AM05 predicts that a sheet of NbSI2 has an electron affinity χ of 4.5 eV.